Computed values

Crystal & Space group & Case & Method & Remark & Result & experiment \\
\hline
rock salt InN & - & - & r2SCAN+SOC & - & Poisson's ratio (Hill average) 0.255; longitudinal speed of sound in a polycrystal 6.318 km/s; transverse speed of sound in a polycrystal 3.622 km/s; elastic Debye temperature 514.6 K & InN (P63mc): Debye temperature 660 K (calorimetric, fit over narrow temperature range, heat capacity Debye fit) \\
Cu$_{2}$PbZrS$_{4}$ & Pm, no. 6 & - & PET-OMat-S (machine-learned potential) & - & bulk modulus 60 GPa & - \\
wurtzite BP & - & - & MACE-MPA-0 (machine-learned potential) & - & bulk modulus 146 GPa & BP (F-43m): bulk modulus 173 GPa \\
NiCuSn$_{2}$ & P$\bar{6}$m2, no. 187 & - & TPSS & doubtful: it includes the strain energy of another functional's geometry & energy of formation -0.1 eV/atom & - \\
In$_{2}$GaAlSb$_{4}$ & P3m1, no. 156 & - & SevenNet-0 (machine-learned potential) & - & energy of formation -0.1 eV/atom & - \\
Bi2FeAlO6 & R3 & - & MACE-MPA-0 (machine-learned potential) & - & elastic constant C44 41.17 GPa; Poisson's ratio (Hill average) 0.299; longitudinal speed of sound in a polycrystal 4.591 km/s; transverse speed of sound in a polycrystal 2.456 km/s; elastic Debye temperature 353.3 K & - \\
Ti$_{2}$NbN$_{3}$ & P$\bar{3}$m1, no. 164 & -1.5% uniaxial strain along [0001] & LDA (VWN) & - & calculated band gap 0.0 eV & - \\
zinc blende Si$_{0.5}$Ge$_{0.5}$ & F$\bar{4}$3m, no. 216 & - & PBE & - & volume 22 Å³/atom & - \\